DFT results

At the BLYP level, zircon-type ytterbium orthovanadate shows a spin moment of Yb of 0.80 μB.